| Compound | Case | Theory | Remark | Binding energy of the complex (> 0 is attractive) for S_O (q = +2) + W_Hf (q = +2) → (S_O–W_Hf) (q = +4) [eV] | Binding energy of the complex (> 0 is attractive) for S_O (q = 0) + W_Hf (q = +2) → (S_O–W_Hf) (q = +2) [eV] | Binding energy of the complex (> 0 is attractive) for S_O (q = 0) + W_Hf (q = +1) → (S_O–W_Hf) (q = +1) [eV] | Binding energy of the complex (> 0 is attractive) for S_O (q = 0) + W_Hf (q = 0) → (S_O–W_Hf) (q = 0) [eV] | Binding energy of the complex (> 0 is attractive) for S_O (q = 0) + W_Hf (q = -1) → (S_O–W_Hf) (q = -1) [eV] |
|---|---|---|---|---|---|---|---|---|
| monoclinic hafnia | W-S pair (W_Hf–S_O) | r2SCAN | a level of S_O–W_Hf may be missing | -0.67 | 0.37 | 0.39 | 0.64 | 1.05 |